{"compound": "TlAs4O6Br", "space_group": "P6/mmm", "method": "optB86b-vdW", "magnetic moment [μB per atom]": 0.00}
{"compound": "BaPaRhIr", "space_group": "P21/m", "method": "DFT (r2SCAN)", "magnetic moment [μB per atom]": 0.00}
{"compound": "Rb3Cu3Sb2", "space_group": "R-3m", "method": "r2SCAN+rVV10", "magnetic moment [μB per atom]": 0.00}
{"compound": "YbNi4As2", "space_group": "P42/mnm", "method": "DFT (r2SCAN)", "magnetic moment [μB per atom]": 0.00}
{"compound": "Na2ZnO2", "space_group": "Ibam", "method": "DFT (r2SCAN)", "magnetic moment [μB per atom]": 0.00}
{"compound": "MgZn", "space_group": "Pm-3m", "method": "DFT (r2SCAN)", "magnetic moment [μB per atom]": 0.00}
{"compound": "LaTbAl4", "space_group": "F-43m", "method": "DFT (r2SCAN)", "remark": "4f moments left out", "magnetic moment [μB per atom]": 0.00}
{"compound": "Dy3IrPt2Sn3", "space_group": "P-62m", "method": "DFT (r2SCAN)", "remark": "4f moments left out", "magnetic moment [μB per atom]": 0.00}
{"compound": "Ga4Te", "space_group": "P-3m1", "method": "DFT (r2SCAN)", "magnetic moment [μB per atom]": 0.00}
{"compound": "CsBa4Pt5", "space_group": "Cmcm", "method": "DFT-PBE", "magnetic moment [μB per atom]": 0.00}
{"compound": "Ba2OsH6", "space_group": "Fm-3m", "method": "DFT (r2SCAN)", "magnetic moment [μB per atom]": 0.00}
{"compound": "NaSr3TaO6", "space_group": "R-3c", "method": "DFT (r2SCAN)", "magnetic moment [μB per atom]": 0.00}
{"compound": "CsZrTe2", "space_group": "R-3m", "method": "r2SCAN+rVV10", "magnetic moment [μB per atom]": 0.12}
{"compound": "Sc2Rh3Si5", "space_group": "C2/c", "method": "DFT (r2SCAN)", "magnetic moment [μB per atom]": 0.00}
{"compound": "Pb3ZnTi3Ge2O14", "space_group": "P321", "method": "DFT (r2SCAN)", "magnetic moment [μB per atom]": 0.00}
{"compound": "LiCo(CO3)2", "space_group": "R-3", "method": "DFT (r2SCAN)", "magnetic moment [μB per atom]": 0.00}
{"compound": "SrCa2N2", "space_group": "P-3m1", "method": "DFT (r2SCAN)", "magnetic moment [μB per atom]": 0.00}
{"compound": "Eu2YO4Br", "space_group": "R-3m", "method": "DFT (r2SCAN)", "remark": "the magnetic order is undecided", "magnetic moment [μB per atom]": 1.50}
{"compound": "Mg4TeSe2S", "space_group": "P-4m2", "method": "r2SCAN+rVV10", "magnetic moment [μB per atom]": 0.00}
{"compound": "ReTeS", "space_group": "F-43m", "method": "r2SCAN+rVV10", "magnetic moment [μB per atom]": 0.00}
{"compound": "L12 YPd3", "space_group": "Pm-3m", "method": "DFT (r2SCAN)", "magnetic moment [μB per atom]": 0.00}
{"compound": "AcPd2In3", "space_group": "P6/mmm", "method": "DFT-PBE", "magnetic moment [μB per atom]": 0.00}
{"compound": "PbSi2O6", "space_group": "P-31m", "method": "DFT (r2SCAN)", "magnetic moment [μB per atom]": 0.00}
{"compound": "VPd6Pt3", "space_group": "Pm", "method": "DFT (r2SCAN)", "magnetic moment [μB per atom]": 0.01}
{"compound": "Ca2HgBr6", "space_group": "Pnnm", "method": "rev-vdW-DF2", "magnetic moment [μB per atom]": 0.00}
{"compound": "BaSbO2Cl", "space_group": "Cmcm", "method": "DFT (r2SCAN)", "magnetic moment [μB per atom]": 0.00}
{"compound": "MAB phase Mo2AlB2", "method": "DFT (r2SCAN)", "magnetic moment [μB per atom]": 0.00}
{"compound": "calcium iodide", "space_group": "R-3m", "method": "r2SCAN+rVV10", "magnetic moment [μB per atom]": 0.00}
{"compound": "rubidium magnesium chloride", "space_group": "P63/mmc", "method": "r2SCAN+rVV10", "magnetic moment [μB per atom]": 0.00}
{"compound": "PbFCl-type calcium fluorobromide", "method": "r2SCAN+rVV10", "magnetic moment [μB per atom]": 0.00}
{"compound": "Sr2MnSbO6", "space_group": "I4/m", "method": "r2SCAN+U", "magnetic moment [μB per atom]": 0.40}
{"compound": "InOCl", "space_group": "P4/nmm", "method": "DFT (r2SCAN)", "magnetic moment [μB per atom]": 0.00}